r²SCAN+U run on trigonal LaCrTeO6 (P-31c), neutral Cr vacancy (V_Cr), Cr-rich growth conditions finished: defect formation enthalpy ΔHf = 8.67 eV
r2SCAN run on monoclinic chromium diphosphide (C2/m), neutral Cr vacancy (V_Cr), Cr-rich growth conditions finished: defect formation enthalpy ΔHf = 3.29 eV
r2SCAN run on tetragonal Al2AsP (P-4m2), neutral P vacancy (V_P), P-rich growth conditions finished: defect formation enthalpy ΔHf = 4.86 eV
r2SCAN run on Li3SmSb2 (P-3m1), neutral Sb vacancy, Sb-rich finished: defect formation enthalpy ΔHf = 3.49 eV
r2SCAN run on tetragonal Y2Si3O3N4 (P-42_1m), neutral N vacancy (V_N), N-rich growth conditions finished: defect formation enthalpy ΔHf = 4.93 eV
r2SCAN run on rhombohedral calcium zirconate (R3c), neutral Ca vacancy (V_Ca), Ca-rich growth conditions finished: defect formation enthalpy ΔHf = 10.08 eV
r²SCAN+rVV10 run on rock-salt lead telluride (Fm-3m), neutral Pb vacancy (V_Pb), Pb-rich growth conditions finished: defect formation enthalpy ΔHf = 2.12 eV
r2SCAN run on SiO2 (P6222), neutral O vacancy, O-rich finished: defect formation enthalpy ΔHf = 5.81 eV
r2SCAN run on tetragonal Be5Te3Se2 (I-4m2), neutral Se vacancy (V_Se), Se-rich growth conditions finished: defect formation enthalpy ΔHf = 5.41 eV
r2SCAN run on orthorhombic Pd2B (Pnnm), neutral Pd vacancy (V_Pd), Pd-rich growth conditions finished: defect formation enthalpy ΔHf = 2.20 eV
r2SCAN run on tetragonal MgCdGe2P4 (I-4), neutral Mg vacancy (V_Mg), Mg-rich growth conditions finished: defect formation enthalpy ΔHf = 4.15 eV
r2SCAN run on Sc3AgAu2 (P4/mmm), neutral Ag vacancy, Ag-rich finished: defect formation enthalpy ΔHf = 1.26 eV
r2SCAN run on tetragonal tantalum dioxide (I4_1/a), neutral O vacancy (V_O), Wyckoff position 16f (0.1, 0.4, 0.01), in the O-rich limit finished: defect formation enthalpy ΔHf = 6.16 eV
r²SCAN+U run on rhombohedral BaNi2(PO4)2 (R-3), neutral P vacancy (V_P), P-rich growth conditions finished: defect formation enthalpy ΔHf = 12.34 eV
r²SCAN+rVV10 run on hexagonal W3MoSe8 (P-6m2), neutral Mo vacancy (V_Mo), Mo-rich growth conditions finished: defect formation enthalpy ΔHf = 6.05 eV
r2SCAN run on Sn2P2S6 (P21/c), neutral P vacancy, P-rich (remark: Another defect let the crystal relax to a form that is 5 meV per atom lower, so the crystal is unstable at 0 K, and these numbers are for the undistorted form) finished: defect formation enthalpy ΔHf = 2.18 eV
r²SCAN+rVV10 run on monoclinic Ba5In2Bi5 (C2/m), neutral In vacancy (V_In), In-rich growth conditions finished: defect formation enthalpy ΔHf = -0.30 eV
r2SCAN run on tetragonal NaPrTiO4 (P4/nmm), neutral O vacancy (V_O), oxygen-rich environment, lattice site 4f at (x, y, z) = (0.75, 0.25, 0.26) finished: defect formation enthalpy ΔHf = 6.01 eV
r²SCAN+U run on cubic perovskite KUO3, neutral U vacancy (V_U), U-rich growth conditions finished: defect formation enthalpy ΔHf = 10.38 eV
r2SCAN run on tetragonal Mg2Ir5GeB2 (P4/mbm), neutral Mg vacancy (V_Mg), Mg-rich growth conditions finished: defect formation enthalpy ΔHf = 2.55 eV
r2SCAN run on L12 LuAl3 (Pm-3m), neutral Lu vacancy, Lu-rich finished: defect formation enthalpy ΔHf = 2.53 eV
r2SCAN run on orthorhombic CaGa (Cmcm), neutral Ca vacancy (V_Ca), Ca-rich growth conditions finished: defect formation enthalpy ΔHf = 2.23 eV
r2SCAN run on Bi2Cu2O2SeS (P4mm), neutral Se vacancy, Se-rich finished: defect formation enthalpy ΔHf = 2.55 eV
r2SCAN run on monoclinic Ag2HgGeS4 (Pc), neutral Ge vacancy (V_Ge), Ge-rich growth conditions finished: defect formation enthalpy ΔHf = 3.34 eV